First-principles data

## the Σ13 (31-40)[0001] symmetric tilt grain boundary in hcp Zr
DFT-r2SCAN results
remark: this method missed its lab check; may depend on the cell's size
grain boundary energy: 0.5 J/m²
excess volume per area: 0.06 Å